Computed values

According to r2SCAN meta-GGA, an O vacancy near the interface of SiO2 on 4H-SiC(1-100) (2.6 Å into the amorphous SiO2 from interface 2, at a site bonded to 2 Si) (remark: one site in one model; the same calculation in HSE06 missed its lab check) has an effective Hubbard correlation energy U of the defect at charge +1 of -0.48 eV.
According to HSE06 (relaxed in HSE06), a single N-for-O substitution in amorphous-phase InGaZnO₄ (at an O site originally bonded to Ga at 1.81 Å, Zn at 2.00 Å, In at 2.10 Å) (remark: a learned potential made the glass; not checked against measurements, and a related check on crystals missed; one site in one model) has an effective correlation energy U_eff of -0.07 eV.